Boltzmann equation in PET-OMat, on a structure that the potential relaxed and DFT didn't gives Ni3MgK2O8 (space group R-3m) (temperature: 300) a mean lattice thermal conductivity κL at room temperature (BTE, machine learning potential) of 8.11 W/mK, a maximum directional lattice thermal conductivity κ_lat at room temperature (BTE with MLIP force constants) of 10.20 W/mK, a κL along the lowest-κ direction at room temperature (MLIP, BTE) of 3.93 W/mK, a ratio of maximum to minimum directional lattice thermal conductivity at room temperature from the Boltzmann transport equation with a machine learning interatomic potential of 2.59, an average isotopically pure lattice thermal conductivity at room temperature (BTE, machine-learning potential) of 8.30 W/mK and a phonon ⟨Γ/ω⟩ at room temperature (MLIP, BTE) of 1.0 %. Boltzmann equation in PET-MAD, on a structure that the potential relaxed and DFT didn't predicts that YMgPS (space group P3m1) (temperature: 300) has a mean lattice thermal conductivity κL at room temperature (BTE, machine learning potential) of 9.50 W/mK, a maximum directional lattice thermal conductivity κ_lat at room temperature (BTE with MLIP force constants) of 9.77 W/mK, a κL along the lowest-κ direction at room temperature (MLIP, BTE) of 8.95 W/mK, a ratio of maximum to minimum directional lattice thermal conductivity at room temperature from the Boltzmann transport equation with a machine learning interatomic potential of 1.09, an average isotopically pure lattice thermal conductivity at room temperature (BTE, machine-learning potential) of 9.59 W/mK and a phonon ⟨Γ/ω⟩ at room temperature (MLIP, BTE) of 1.1 %. Boltzmann equation in PET-MAD, on a structure that the potential relaxed and DFT didn't gives ScAuS2 (space group P63/mmc) (temperature: 300) a mean lattice thermal conductivity κL at room temperature (BTE, machine learning potential) of 8.68 W/mK, a maximum directional lattice thermal conductivity κ_lat at room temperature (BTE with MLIP force constants) of 9.58 W/mK, a κL along the lowest-κ direction at room temperature (MLIP, BTE) of 8.24 W/mK, a ratio of maximum to minimum directional lattice thermal conductivity at room temperature from the Boltzmann transport equation with a machine learning interatomic potential of 1.16, an average isotopically pure lattice thermal conductivity at room temperature (BTE, machine-learning potential) of 8.71 W/mK and a phonon ⟨Γ/ω⟩ at room temperature (MLIP, BTE) of 1.5 %. Boltzmann equation in PET-MAD, on a structure that the potential relaxed and DFT didn't predicts that TiLi2K2Se4 (space group P42/mcm) (temperature: 300) has a mean lattice thermal conductivity κL at room temperature (BTE, machine learning potential) of 0.61 W/mK, a maximum directional lattice thermal conductivity κ_lat at room temperature (BTE with MLIP force constants) of 0.71 W/mK, a κL along the lowest-κ direction at room temperature (MLIP, BTE) of 0.42 W/mK, a ratio of maximum to minimum directional lattice thermal conductivity at room temperature from the Boltzmann transport equation with a machine learning interatomic potential of 1.68, an average isotopically pure lattice thermal conductivity at room temperature (BTE, machine-learning potential) of 0.63 W/mK and a phonon ⟨Γ/ω⟩ at room temperature (MLIP, BTE) of 5.4 %. Boltzmann equation in PET-OMAD (on a structure that the potential relaxed and DFT didn't) predicts that In4SrBaP4 (space group P-3m1) (temperature: 300) has a mean lattice thermal conductivity κL at room temperature (BTE, machine learning potential) of 5.30 W/mK, a maximum directional lattice thermal conductivity κ_lat at room temperature (BTE with MLIP force constants) of 6.00 W/mK, a κL along the lowest-κ direction at room temperature (MLIP, BTE) of 4.00 W/mK, a ratio of maximum to minimum directional lattice thermal conductivity at room temperature from the Boltzmann transport equation with a machine learning interatomic potential of 1.50, an average isotopically pure lattice thermal conductivity at room temperature (BTE, machine-learning potential) of 5.30 W/mK and a phonon ⟨Γ/ω⟩ at room temperature (MLIP, BTE) of 1.4 %. Boltzmann equation in PET-MAD, on a structure that the potential relaxed and DFT didn't predicts that ZrHfN2Se (space group P-3m1) (temperature: 300) has a mean lattice thermal conductivity κL at room temperature (BTE, machine learning potential) of 8.31 W/mK, a maximum directional lattice thermal conductivity κ_lat at room temperature (BTE with MLIP force constants) of 10.77 W/mK, a κL along the lowest-κ direction at room temperature (MLIP, BTE) of 3.39 W/mK, a ratio of maximum to minimum directional lattice thermal conductivity at room temperature from the Boltzmann transport equation with a machine learning interatomic potential of 3.18, an average isotopically pure lattice thermal conductivity at room temperature (BTE, machine-learning potential) of 8.81 W/mK and a phonon ⟨Γ/ω⟩ at room temperature (MLIP, BTE) of 1.0 %. Boltzmann equation in PET-MAD, on a structure that the potential relaxed and DFT didn't predicts that Na2GeWN4 (space group Pmn21) (temperature: 300) has a mean lattice thermal conductivity κL at room temperature (BTE, machine learning potential) of 14.71 W/mK, a maximum directional lattice thermal conductivity κ_lat at room temperature (BTE with MLIP force constants) of 25.58 W/mK, a κL along the lowest-κ direction at room temperature (MLIP, BTE) of 4.95 W/mK, a ratio of maximum to minimum directional lattice thermal conductivity at room temperature from the Boltzmann transport equation with a machine learning interatomic potential of 5.17, an average isotopically pure lattice thermal conductivity at room temperature (BTE, machine-learning potential) of 14.87 W/mK and a phonon ⟨Γ/ω⟩ at room temperature (MLIP, BTE) of 1.4 %. Boltzmann equation in PET-OMAD, on a structure that the potential relaxed and DFT didn't gives TlPdCsAs2 (space group Cmcm) (temperature: 300) a mean lattice thermal conductivity κL at room temperature (BTE, machine learning potential) of 0.42 W/mK, a maximum directional lattice thermal conductivity κ_lat at room temperature (BTE with MLIP force constants) of 0.51 W/mK, a κL along the lowest-κ direction at room temperature (MLIP, BTE) of 0.36 W/mK, a ratio of maximum to minimum directional lattice thermal conductivity at room temperature from the Boltzmann transport equation with a machine learning interatomic potential of 1.42, an average isotopically pure lattice thermal conductivity at room temperature (BTE, machine-learning potential) of 0.42 W/mK and a phonon ⟨Γ/ω⟩ at room temperature (MLIP, BTE) of 6.0 %. Boltzmann equation in PET-MAD, on a structure that the potential relaxed and DFT didn't predicts that NaLiCd2Sb2 (space group P3m1) (temperature: 300) has a mean lattice thermal conductivity κL at room temperature (BTE, machine learning potential) of 1.28 W/mK, a maximum directional lattice thermal conductivity κ_lat at room temperature (BTE with MLIP force constants) of 1.34 W/mK, a κL along the lowest-κ direction at room temperature (MLIP, BTE) of 1.25 W/mK, a ratio of maximum to minimum directional lattice thermal conductivity at room temperature from the Boltzmann transport equation with a machine learning interatomic potential of 1.07, an average isotopically pure lattice thermal conductivity at room temperature (BTE, machine-learning potential) of 1.29 W/mK and a phonon ⟨Γ/ω⟩ at room temperature (MLIP, BTE) of 7.8 %. Boltzmann equation in PET-MAD, on a structure that the potential relaxed and DFT didn't predicts that CuGa2SiP3S (space group Pmn21) (temperature: 300) has a mean lattice thermal conductivity κL at room temperature (BTE, machine learning potential) of 12.59 W/mK, a maximum directional lattice thermal conductivity κ_lat at room temperature (BTE with MLIP force constants) of 13.13 W/mK, a κL along the lowest-κ direction at room temperature (MLIP, BTE) of 11.99 W/mK, a ratio of maximum to minimum directional lattice thermal conductivity at room temperature from the Boltzmann transport equation with a machine learning interatomic potential of 1.09, an average isotopically pure lattice thermal conductivity at room temperature (BTE, machine-learning potential) of 12.71 W/mK and a phonon ⟨Γ/ω⟩ at room temperature (MLIP, BTE) of 1.3 %. Boltzmann equation in PET-MAD, on a structure that the potential relaxed and DFT didn't gives NaSbO3 (sodium metaantimonate) (space group Cmcm) (temperature: 300) a mean lattice thermal conductivity κL at room temperature (BTE, machine learning potential) of 11.99 W/mK, a maximum directional lattice thermal conductivity κ_lat at room temperature (BTE with MLIP force constants) of 21.02 W/mK, a κL along the lowest-κ direction at room temperature (MLIP, BTE) of 3.12 W/mK, a ratio of maximum to minimum directional lattice thermal conductivity at room temperature from the Boltzmann transport equation with a machine learning interatomic potential of 6.73, an average isotopically pure lattice thermal conductivity at room temperature (BTE, machine-learning potential) of 12.03 W/mK and a phonon ⟨Γ/ω⟩ at room temperature (MLIP, BTE) of 1.9 %. Boltzmann equation in PET-MAD, on a structure that the potential relaxed and DFT didn't gives RhAlCu2O4 (space group P2/m) (temperature: 300) a mean lattice thermal conductivity κL at room temperature (BTE, machine learning potential) of 42.88 W/mK, a maximum directional lattice thermal conductivity κ_lat at room temperature (BTE with MLIP force constants) of 54.87 W/mK, a κL along the lowest-κ direction at room temperature (MLIP, BTE) of 32.43 W/mK, a ratio of maximum to minimum directional lattice thermal conductivity at room temperature from the Boltzmann transport equation with a machine learning interatomic potential of 1.69, an average isotopically pure lattice thermal conductivity at room temperature (BTE, machine-learning potential) of 44.05 W/mK and a phonon ⟨Γ/ω⟩ at room temperature (MLIP, BTE) of 1.3 %.